Computed values

cubic LiPt7 (space group Fm-3m, no. 225) (r²SCAN geometry) was studied in r2SCAN + spin-orbit coupling, where its ballistic-limit conductance per cross-sectional area, current crossing the (001) plane equals 1.18 ×10¹⁵ S/m², its ballistic-limit conductance per cross-sectional area, current crossing the (110) plane equals 1.20 ×10¹⁵ S/m² and its ballistic-limit conductance per cross-sectional area, current crossing the (111) plane equals 1.15 ×10¹⁵ S/m².
Within r²SCAN, Lu7Te (space group Cmcm) (r2SCAN structure, axes a < b < c) (remark: a lower, magnetic state may exist) is found to have a ballistic-limit conductance per cross-sectional area, current crossing the (001) plane of 0.164 ×10¹⁵ S/m², a ballistic-limit conductance per cross-sectional area, current crossing the (100) plane of 0.434 ×10¹⁵ S/m², a ballistic-limit conductance per cross-sectional area, current crossing the (010) plane of 0.159 ×10¹⁵ S/m², a ballistic-limit conductance per cross-sectional area, current crossing the (110) plane of 0.421 ×10¹⁵ S/m², a ballistic-limit conductance per cross-sectional area, current crossing the (101) plane of 0.428 ×10¹⁵ S/m² and a ballistic-limit conductance per cross-sectional area, current crossing the (011) plane of 0.162 ×10¹⁵ S/m².
Chevrel-phase Mo3Se4 (r²SCAN geometry) was studied in HSE06 (remark: this method found a gap on its coarse mesh, which may be false), where its ballistic-limit conductance per cross-sectional area, current crossing the (0001) plane equals 0.0470 ×10¹⁵ S/m², its ballistic-limit conductance per cross-sectional area, current crossing the (10-10) plane equals 0.0665 ×10¹⁵ S/m², its ballistic-limit conductance per cross-sectional area, current crossing the (11-20) plane equals 0.0656 ×10¹⁵ S/m² and its ballistic-limit conductance per cross-sectional area, current crossing the (10-11) plane equals 0.0563 ×10¹⁵ S/m².
Within HSE06, cubic LiRh2Ge (space group Fm-3m, no. 225) (r²SCAN geometry) is found to have a ballistic-limit conductance per cross-sectional area, current crossing the (001) plane of 0.693 ×10¹⁵ S/m², a ballistic-limit conductance per cross-sectional area, current crossing the (110) plane of 0.671 ×10¹⁵ S/m² and a ballistic-limit conductance per cross-sectional area, current crossing the (111) plane of 0.680 ×10¹⁵ S/m².